First-principles data

D019 Ti3Al, Sr_Ti, 1 of 18 replaced by GGA-PBEsol => a 5.756 angstrom, c lattice constant 4.676 angstrom, ⟨dNN⟩ (dopant site, 12-fold coordination) 2.981 angstrom, ΔV_atom/V_atom 4.035 %
Ru2ZnO6 (P4_2/mnm), (101) surface, t_film = 8.1 Å by HSE12s (remark: doubtful) => computed direct gap Eg,dir 0.895 eV
Zr2Ta2MoC5 (Cm), P_C (next to 6 Ta), 1 of 15 replaced by r2SCAN+SOC (remark: doubtful: it includes the strain energy of another functional's geometry) => ΔE_sub 1.2 eV
HfZrBi (I4mm) by GGA-PBEsol => lowest q = 0 optical phonon frequency ν_opt (minus sign if imaginary) 119.5 cm-1
GaAl3N2As2 (P3m1), Te_As (next to 4 Al), 1 of 8 replaced by r2SCAN meta-GGA => ΔE_sub 1.1 eV
FeCo4Si3 (Cmmm) by DFT-LDA => mean density of states in a window of roughly ±0.4 eV centred on EF 0.764 states/eV per atom, spin polarisation near the Fermi level -12.66 %, maximum local spin moment 0.468 μB
Y2Pt8P (Cm), neutral Pt vacancy (site 4 of 5), 33-atom cell, from the pure elements by r2SCAN meta-GGA => E_form 1.9 eV
Ra2GeO4 (I4/mmm) by PET-MAD-S 1.6 (machine-learned potential) (remark: without LO-TO splitting) => maximum zone-center phonon frequency (no LO-TO splitting) 465 cm-1
Mg2BiN (R-3m) by PET-MAD-S 1.6 (machine-learned potential) => elastic stiffness coefficient c44 1.56 GPa, ν_VRH 0.359
Sr2HfBiO6 (P2_1/c), (010) surface, t_film = 6.0 Å by HSE12+SOC (remark: doubtful: a missing or small moment may come from starting with too little spin, or none) => computed band gap Eg 0.0 eV
Ba2ZnIn (Fm-3m), (110) surface, t_film = 5.8 Å by PET-MAD-S 1.6 (machine-learned potential) => γ_surf 0.4 J m⁻²
HfTiCu (P4/nmm), (110) surface, t_film = 6.5 Å by HISS => mean density of states in a window of roughly ±0.2 eV centred on EF 0.941 states/eV per atom